Simulation summary

Hf adatom on bare RuAl(110) by rev-vdW-DF2 (remark: the same calculation in r2SCAN+rVV10 missed its lab check on metal adatoms) -> adsorption energy from the free atom (negative if bound) -7.034 eV
initially bare rutile SnO2(110), after replacing 3.1 O per nm² by 2 Br each, 1.29 nm² cell by r²SCAN+rVV10 (remark: sensitive to the slab's thickness) -> number of broken back bonds in the cell 0
Sc–O bond cleavage in Sc(OH)2(H2O)-OSc(OH)2(H2O) (a cluster model of Sc2O3) by HF in aqueous solution, 3 further explicit waters, etchant at 1 mol/L, a path on which the metal first binds the new group by LC-ωPBE-D3(BJ)/SMD//B3LYP-D4 (remark: this method missed its lab check; the change with temperature is unreliable; the metal has fewer neighbors than in many solids, so may react far more easily than its film; the metal may hold too few waters; ωB97M-V's barriers on metals are below measured ones; forms with a further bridge, which can be much lower, were left out) -> log10 of the Eyring rate per bond in s⁻¹ (80 °C, 1 mol/L of etchant) 6.9
MoF5 adsorbed on the Mo(110) surface precovered with 10.7 × 10^14 O atoms/cm², 1.12 nm² cell by rev-vdW-DF2 (remark: this method missed its lab check on clean surfaces; the layer rearranges into a higher form than its reference, and a lower one may exist; an adsorbed state may be short-lived; it may split as it lands; the layer has a lower arrangement that the search missed) -> adsorption energy (negative if bound) -1.83 eV, change in adsorption energy from the clean surface (positive if weaker) 2.17 eV
cadmium-doped GaAlAs2 (P-4m2) with [Cd_Al] = 1.4×10²¹ cm⁻³ (12.5% of that sublattice), ordered alloy, periodic array of neutral dopants, at the undoped r2SCAN lattice, no spin-orbit coupling by HSE06 on r²SCAN geometries (remark: not checked against measurements) -> shift on doping of the lowest level into which the valence band edge splits -0.768 eV, spectral weight of the lowest level into which the valence band edge splits 9 %, shift on doping of the second-lowest level into which the valence band edge splits 0.196 eV, spectral weight of the second-lowest level into which the valence band edge splits 88 %
reaction Zr(CH3O)(MeCp)2(CH3)* → Zr(cyclo[C(CH2)CHCHCHCH])(CH3O)(MeCp)(CH3)* + H* on Al-terminated D023-ZrAl3(110) by optB88-vdW//rev-vdW-DF2 (remark: the same calculation in rev-vdW-DF2 missed its lab check) -> activation barrier from the adsorbed reactant 1.64 eV, energy of the transition state relative to the gas-phase reactant 0.17 eV
CuAu-I ordered InGaAs2, Sc substitutional on Ga (Sc_Ga), an ordered alloy, in its lowest form at each charge by HSE06 (remark: not checked against measurements) -> change in formation energy at a hydrostatic volume change of -1.5% (charge 0) 69 meV, change in formation energy at a hydrostatic volume change of +1.5% (charge 0) -67 meV, change in formation energy at -2% biaxial strain in the (001) plane (charge 0) 140 meV, change in formation energy at +2% biaxial strain in the (001) plane (charge 0) -150 meV, change in formation energy at -1% strain under uniaxial stress along [100] of the tetragonal cell (charge 0) 34 meV, change in formation energy at +1% strain under uniaxial stress along [100] of the tetragonal cell (charge 0) -37 meV
ZrSiO4 in I41/amd, P on Si's site next to Y on Zr's site, charge 0, atom: Y with 8 O at 2.22 to 2.44 Å, part of the defect by r²SCAN ΔSCF (remark: such values missed their lab check, which had only other elements) -> core-level Y 3d binding-energy shift (relative to Y on Zr's site at charge -1) 0.45 eV, initial-state part of the Y 3d shift (relative to Y on Zr's site at charge -1) 0.43 eV, final-state (screening) part of the Y 3d shift (relative to Y on Zr's site at charge -1) 0.02 eV
reaction Sc(Me-amd)Cp2(g) + 1/3 Si3H8(g) → ScSi(s) + 2 CpH(g) + C2H4(g) + 2 HCN(g) + 11/6 H2(g), Me-amd: N,N'-dimethylacetamidinate by RPBE//rev-vdW-DF2 (remark: this method missed its lab check, putting depositions too far uphill) -> electronic reaction energy 5.06 eV, reaction free energy with each gas at 1 bar (200 °C) 0.85 eV, reaction free energy with each gas at 1 bar (300 °C) 0.09 eV, reaction free energy with each gas at 1 bar (400 °C) -0.68 eV
In-Zn-O in the amorphous phase (In:Zn at. ratio 1:5), Zn atom (bonded to 5 O; to 4 O without the defect; 3.71 Å from the defect) at an O vacancy (charge 0; the missing O was bonded to 1 In and 3 Zn; nearest metals In at 2.1 Å, Zn at 2.2 Å, Zn at 2.5 Å, Zn at 2.7 Å and Zn at 3.1 Å) by HSE06 on r²SCAN geometries (remark: such values missed their lab check; a learned potential made the glass; it may ionize in a larger cell) -> quadrupole coupling C_Q of ⁶⁷Zn -25.5 MHz
monoclinic HfO2 in P21/c, Nb on Hf's site next to Sr on Hf's site, charge -2, spin 1/2, about C1 symmetry, nucleus: Nb with 7 O at 1.93 to 2.32 Å, part of the defect and with the most spin by r²SCAN on HSE06 geometries (remark: transition-metal guests' couplings missed their lab check; much of the isotropic part may be the PAW potential's error; the PAW potential put a test molecule's isotropic part far off; the orbital term is left out, and may be large; in a test radical the isotropic part was over 25% off the all-electron value) -> isotropic ⁹³Nb hyperfine coupling a -280 MHz
aqueous [B(H2PO4)2(OH)(H2O)], tetrahedral, singlet, ligand bound by 2 phosphoryl O, protonated at phosphoryl O ×4; ligand, in any protonation state: phosphate by ωB97M-V/SMD//B3LYP-D4 with 12 explicit outer waters -> total intrinsic atomic orbital charge on the outer waters 0.33 e